DFT results

DFT-r2SCAN gives Cu2Au5Zn5 (C2/m) a volume-normalized absorption cross section of a small nanosphere in water (400–700 nm) of 21 μm²/μm³ and a volume-normalized absorption cross section of a small nanosphere in water (700–1350 nm) of 1.7 μm²/μm³.
r²SCAN shifted to the HSE06 gap predicts that SrGe4O9 (P321) has a refractive index for 589 nm light polarised normal to the c axis of 1.77 and a RI at 589 nm (along c) of 1.78.
DFT-HSE06 gives C5H3CdN5O2 (P21/c) a computed VBM–CBM gap of 3.5 eV.
r²SCAN+U predicts that graftonite Fe3(PO4)2 (P21/c) has a nearest-neighbour P–O distance of 1.51 Å and a nearest-neighbour Fe–O distance of 1.95 Å.
DFT-r2SCAN gives cubic Laves phase UMn2 a C11 of 156 GPa, a C12 of 24.3 GPa and a C44 of 66.4 GPa.
DFT-r2SCAN predicts that Mg3Pt4In (I4/mmm) has a Fermi-level DOS projected onto Pt 5d orbitals (per eV per Pt atom) of 0.12, a Fermi-level DOS projected onto In 5s orbitals (per eV per In atom) of 0.058 and a Fermi-level DOS projected onto In 5p orbitals (per eV per In atom) of 0.35.
DFT-r2SCAN gives LiPa2O5 (C2/c) a Li-site V_zz of -0.17 ×10²¹ V/m², a η_Q(Li) of 0.36, a Li NQCC (absolute value) of 0.165 MHz and a highest ν_NQR(Li) of 0.084 MHz.
DFT-r2SCAN predicts that Hf2MoB2 (P4/mbm) has a color coordinate L* of 71, a CIELAB red-green coordinate a* of 8, a color parameter b* of -1 and a metric chroma C*_ab of 8.
DFT-r2SCAN gives PtAu4 (I4/m) a color coordinate L* of 79, a CIELAB red-green coordinate a* of 0.00, a color parameter b* of 1 and a metric chroma C*_ab of 1.
DFT-r2SCAN gives CsAuF4 (Immm) a C44 of 9.7 GPa, a C55 of 9.8 GPa and a C66 of 4.2 GPa.
DFT-r2SCAN gives HfAu4In (C2/m) a plasma energy of 3.71 eV, a square root of the mean-square Fermi velocity of 7.59 ×10⁵ m/s, a product of resistivity and mean free path of 28.5 ×10⁻¹⁶ Ω m², a ħω_p,min of 2.80 eV, a largest principal value of ω_p of 4.56 eV and a ρλ product along the best axis of 20.1 ×10⁻¹⁶ Ω m².
DFT-r2SCAN gives HfZr12In3 (P4/mmm) an electron occupation of the 5d subshell per hafnium atom of 2.9, a barycentre of the filled part of the Hf 5d band referenced to the Fermi energy of -1.45 eV, an electron occupation of the 4d subshell per zirconium atom of 3.1, a barycentre of the filled part of the Zr 4d band referenced to the Fermi energy of -1.42 eV, an electron occupation of the 5s subshell per indium atom of 1.1 and a barycentre of the filled part of the In 5s band referenced to the Fermi energy of -6.28 eV.
r²SCAN+rVV10 predicts that C7H7ClCuNO2 (P21/c) has an average volume per atom of 10 Å^3/atom.
DFT-r2SCAN gives BaMo6Se8 (R-3) an interband ε_2 at 3 eV of 12 and an interband ε_2 at 5 eV of 12.
DFT-r2SCAN predicts that HfZrCo (Fddd) has a formation enthalpy of -0.2 eV/atom.
DFT-HSE06 gives Pb4O(PO4)2 (P21/c) a computed VBM–CBM gap of 4.4 eV.